Computed values

When B incorporated on the Si sublattice in β-Si$_3$N$_4$ [P6$_3$/m] (charge 0, spin 1/2, about Cs symmetry, nucleus: N with 1 B at 1.58 Å and 2 Si at 1.73 Å, 2.64 Å from the atom with the most spin, mean of 2 alike) is calculated with hybrid DFT (HSE06), the ¹⁴N Fermi contact hyperfine constant is 2.16 MHz, the ¹⁴N dipolar HFCC A$_{dip}$ (A∥ = A$_{iso}$ + 2A_dip) is 1.28 MHz, the ¹⁴N nuclear quadrupole coupling constant is -2.60 MHz, the quadrupolar asymmetry parameter η$_Q$ is 0.40, the N↑ − N↓ in the atom's Voronoi cell is 0.020 electrons and the net s-electron spin within the atom's projector augmented-wave sphere is 0.001 electrons.